Within PET-MAD-S 1.6 (machine-learned potential), Sc3Pd2In3 (space group P-62m) is found to have a bulk modulus of 78 GPa. PdZn3 (space group I4/mmm) was studied in hybrid DFT (HSE06), where its average DOS within approximately ±0.2 eV of the Fermi level equals 0.260 states/eV per atom. Within HSE12, Fe substituting for Ta in L12 TaRh3 (space group Pm-3m) (1 in 8) is found to have an average DOS within approximately ±0.4 eV of the Fermi level of 0.329 states/eV per atom, a spin polarization near the Fermi level of 5.15 %, a M_tot per cell of 4.771 μB and a maximum local spin moment of 3.952 μB. Within hybrid DFT (HSE06), the (001) YAu3Ga2 surface (space group C2/m) (d_slab = 12.7 Å) is found to have a calculated energy gap of 0.00 eV. Within PET-MAD-S 1.6 (machine-learned potential), SnPtGe (space group F-43m) is found to have a bulk modulus of 92 GPa. Within optB86b-vdW, Fe (space group I4/mmm) is found to have an average DOS within approximately ±0.4 eV of the Fermi level of 1.668 states/eV per atom and a maximum local spin moment of 0.000 μB. As measured, Fe (fcc, Fm-3m) has an ordered moment of 0.7 μB (for Fe, metastable fcc phase). P substituting for O (next to 1 Hf and 2 Ti) in HfTi2GeO8 (space group Immm) (1 in 32) was studied in r2SCAN+D3(BJ)-ATM, where its ΔE_sub equals 7.72 eV. A substitutional Fe impurity at the Cu site (site 3 of 3) in Mg3IrCu2 (space group P-3m1) (1/12 substitution) was studied in r2SCAN+rVV10, where its ΔE_sub equals 0.91 eV.